At the MACE-MPA-0 (machine-learned potential) level, I substituting for Se in Cd4Te3Se (space group P-43m) (1 in 4) shows a ΔE_sub of 0.4 eV.
At the revPBE level, a Ti dopant on a Mo site (TiMo) in rhombohedral Ta₂W₂Mo (space group R3m) (1/7 substitution) (remark: doubtful: it includes the strain energy of another functional's geometry) shows a ΔE_sub of 0.4 eV.
At the SevenNet-0 (machine-learned potential) level, Sn substituting for Ge in WGeSi (space group I4mm) (1 in 9) shows a ΔE_sub of 1.0 eV.
According to LDA, a Cu dopant on a Ni site (CuNi) in fluorite-type NiSi₂ (1/8 substitution) has a ΔE_sub of 1.9 eV.
According to r²SCAN, O substituting for N (site 2 of 6) in InAl2N3 (space group Cm) (1 in 18) has a ΔE_sub of -1.6 eV.
At the SevenNet-l3i5 (machine-learned potential) level, an As dopant on a Te site (AsTe) in rocksalt PbTe (space group Fm-3m) (1/16 substitution) shows a ΔE_sub of 0.9 eV.
At the PBEsol level, Zr substituting for La in LaB6 (space group Pm-3m) (1 in 4) shows a ΔE_sub of 3.1 eV.
According to SevenNet-l3i5 (machine-learned potential), a Nb dopant on a Ti site (NbTi) in tetragonal Ta₂TiC₃ (space group I4/mmm) (1/5 substitution) has a ΔE_sub of 0.9 eV.
According to r²SCAN, a Co dopant on a Ga site (CoGa) in rhombohedral ordered Sc₀.₇₅Ga₀.₂₅N (space group R-3m) (1/4 substitution) (remark: doubtful: it includes the strain energy of another functional's geometry) has a ΔE_sub of 0.8 eV.
At the TPSS level, a Cd dopant on a Na site (CdNa) in tetragonal NaFeAs (space group P4/nmm) (1/8 substitution) (remark: doubtful: it includes the strain energy of another functional's geometry) shows a ΔE_sub of 0.9 eV.
According to PBE, a Ge dopant on a Ga site (GeGa) in cubic LiPdGa₂ (space group Fm-3m) (1/16 substitution) has a ΔE_sub of 0.4 eV.
According to SevenNet-l3i5 (machine-learned potential), a Cd dopant on a Bi site (CdBi) in hexagonal BiTaN₂S (space group P-6m2) (1/6 substitution) has a ΔE_sub of -0.4 eV.